DFT results

Q: What does DFT-PBEsol give for a neutral Si$_{Ni}$ center in Nb$_{2}$Ni$_{3}$Si [#166] (24-atom supercell, elemental reference states)?
A: The ΔE$_{f}$ is -1.3 eV.

Q: What does DFT-PBEsol give for a neutral Pt$_{As}$ center in CaPtAs [#187] (24-atom supercell, elemental reference states)?
A: The ΔE$_{f}$ is 1.7 eV.

Task: estimate the DFT-PBEsol result for a neutral Cu$_{Nb}$ center in Nb$_{2}$Co$_{3}$Cu [#166] (24-atom supercell, elemental reference states) (remark: doubtful: the cells may be in different spin or electronic states, so their differences needn't come from the stated change).
Answer: ΔE$_{f}$ 0.6 eV

Q: What does DFT-PBEsol give for a neutral La$_{i}$ center in lanthanum titanium trioxide [#2] (30-atom supercell, elemental reference states)?
A: The ΔE$_{f}$ is 0.8 eV.

Q: What does PET-OMat-S (machine-learned potential) give for a neutral Va$_{Ba}$ center (11-fold site) in Ba$_{2}$VS$_{4}$ [#11] (28-atom supercell, elemental reference states)?
A: The ΔE$_{f}$ is 3.5 eV.

Task: estimate the r2SCAN+SOC result for a neutral W-on-Ta antisite in TaW4 [I4/m] (25-atom cell, Ta-rich) (remark: doubtful: it includes the strain energy of another functional's geometry).
Answer: ΔE$_{f}$ 0.4 eV

Q: What does DFT-r2SCAN give for a neutral Ge$_{Mg}$ center in antifluorite magnesium germanide [#225] (supercell of 24 atoms, under germanium-rich conditions)?
A: The ΔE$_{f}$ is 1.1 eV.

Task: estimate the DFT-PBEsol result for a neutral In$_{Ti}$ center (15-fold site) in Ti$_{3}$InN [#65] (30-atom supercell, elemental reference states).
Answer: ΔE$_{f}$ 2.5 eV

Task: estimate the PET-OMat-S (machine-learned potential) result for a neutral vanadium-on-Ti antisite defect (site 1 of 2) in Ti$_{3}$VMn$_{4}$ [#123] (32-atom supercell, elemental reference states).
Answer: ΔE$_{f}$ -0.2 eV

Task: estimate the MACE-MPA-0 (machine-learned potential) result for a neutral vacancy on the B sublattice in Rh2ZnB [No. 11] (32-site supercell, all Δμ = 0 relative to the elemental phases).
Answer: ΔE$_{f}$ 1.6 eV

Task: estimate the MACE-MPA-0 (machine-learned potential) result for a neutral Ta vacancy in Ba3ScTa2O9 [P-3m1] (30-atom cell, from the pure elements).
Answer: ΔE$_{f}$ 10.1 eV

Q: What does DFT-PBEsol give for a neutral Vac$_{N}$ center (next to 3 Ga and 3 In) in In$_{3}$GaN$_{4}$ [#166] (32-atom supercell, elemental reference states) (remark: doubtful)?
A: The ΔE$_{f}$ is 1.3 eV.